| Formula | Case | Theory | Remark | Migration barrier into a neighboring Ti vacancy [eV] |
|---|---|---|---|---|
| Ir on Ti's site in amorphous TiB2 | mean over sites | PBEsol on r2SCAN geometries | not checked against measurements; a learned potential made the glass; sites were chosen for an easy hop of the host's atom | 1.34 |